Calculated properties

According to PBE+D3, the (11-20) surface of NaLaO2 (R-3m) (7.3 Å film) (remark: doubtful: it includes the strain energy of another functional's geometry) has a surface energy γ of 1.3 J/m2.
According to optB86b-vdW, the (010) surface of monoclinic ordered NbAs1.5P0.5 (Cm) (film thickness 10.0 Å) (remark: doubtful: it includes the strain energy of another functional's geometry) has a surface energy γ of 1.9 J/m2.
At the DFT-PBE level, the (10-10) surface of AuAg (R-3m) (4.2 Å film) shows a surface energy γ of 0.8 J/m2.
According to WC, the (111) surface of cubic nickel disilicide (Fm-3m) (film thickness 6.3 Å) (remark: doubtful: it includes the strain energy of another functional's geometry) has a surface energy γ of 1.2 J/m2.